pristine tantalum (110) substrate, surface Ta atom (bonded to 10 Ta, and to F of the adsorbate; level with the adsorbate-free surface's top heavy atom; one of 5 alike) beside reacted SiF4 (split into F3Si (on Ta) and F (on Ta)), adsorbed at a surface density of 0.81 × 10¹⁴ per cm² by r²SCAN ΔSCF on r²SCAN+rVV10 geometries (remark: its lab check passed, but had no case like this; other products may be lower) -> binding energy of the Ta 4f7/2 photoemission line (zero at the Fermi level, calibrated using one measured line) 22.22 eV, E_B(Ta 4f7/2) − E_B(substrate Ta 4f7/2) 0.65 eV, Ta 4f7/2 CLS in the initial-state approximation, relative to the substrate peak 0.79 eV, ΔBE_final(Ta 4f7/2) vs. substrate peak -0.14 eV
bare, distorted (100) surface of cubic TaN, surface Ta atom (bonded to 5 N, and to C of the adsorbate; 0.5 Å below the adsorbate-free surface's top heavy atom; one of 4 alike) beside intact adsorbed MgCp2, adsorbed at a surface density of 0.65 × 10¹⁴ per cm² by RPBE ΔSCF on r²SCAN+rVV10 geometries (remark: its lab check passed, but had no case like this; the thin slab distorts; the surface is metastable, as it has a lower form; partly dissociated, with a bond stretched by over 18%; the slab is probably too thin, so it may be 0.4 eV off; its calibration, in a metal, may not carry over) -> binding energy of the Ta 4f7/2 photoemission line (zero at the Fermi level, calibrated using one measured line) 23.58 eV